Calculated properties

SbTa2Ti (space group P4/nmm) by r2SCAN → incompressibility 53 GPa
pyrochlore Dy2O7Pt2 by r2SCAN → incompressibility 217 GPa
BaGe3Ir (space group Cmcm) by r2SCAN → incompressibility 71 GPa
InTeZr (space group P4/nmm) by r2SCAN+rVV10 → incompressibility 89 GPa
Hf6PdZn (space group Pm-3) by r2SCAN+rVV10 → incompressibility 122 GPa
Al2LiNaTe4 (space group I-4) by r2SCAN+rVV10 → incompressibility 29 GPa
HfNZr (space group P3m1) by r2SCAN → incompressibility 166 GPa
PbZrO3 (space group Pbam) by r2SCAN → incompressibility 125 GPa; vs experimental value: bulk modulus = 154 GPa (orthorhombic perovskite)
GeRu4Si3Zn (space group Cmcm) by r2SCAN → incompressibility 213 GPa
As6NaTe2Th3Y4 (space group R-3m) by r2SCAN → incompressibility 67 GPa
NaCrTiO4 (space group Pnma) by r2SCAN → incompressibility 159 GPa
SbScTi (space group Pnma) by r2SCAN+rVV10 → incompressibility 96 GPa
B8La2O15 (space group P2/c) by r2SCAN → incompressibility 189 GPa
Ni2GeSi3 (space group R-3m) by r2SCAN → incompressibility 148 GPa
Al7InN8 (space group Cm) by r2SCAN → incompressibility 199 GPa
Ge3Rb2S12Sc12 (space group C2/m) by r2SCAN → incompressibility 61 GPa